Calculations on K3AmSi2O7 [Cmcm] with DFT-r2SCAN yield an average Bader volume of K of 19.6 Å³, an average Bader volume of Am of 17.7 Å³, an average Bader volume of Si of 2.8 Å³ and an average Bader volume of O of 17.3 Å³.

Calculations on Sr2Ca6Ru [Fm-3m] with DFT-r2SCAN yield an unscreened free-electron (Drude) plasma energy of 2.91 eV, a lowest volume plasmon energy Ep of 4.89 eV, an energy width of the transparent range above the plasmon of 0.00 eV, a −ε1/ε2 at 633 nm of 0.73, a solar absorptance of an opaque sample of 38 % and a VLT (10 nm film) of 49 %.